First-principles data

1. reaction Sc(N(CH3)2)3* → Sc(CH3NCH2)(N(CH3)2)2* + H* on Al/Sc-terminated Al3Sc(111) precovered with 15.3 Al per nm², 2.03 nm² cell: r²SCAN+rVV10//rev-vdW-DF2 (remark: the same calculation in rev-vdW-DF2 missed its lab check on clean surfaces' barriers; the surface itself rearranges; an adsorbed state may be short-lived; the barrier may be far too high, as the path may not begin at the reactant's lowest pose; only an estimate, as no saddle converged) activation barrier from the adsorbed reactant 1.38 eV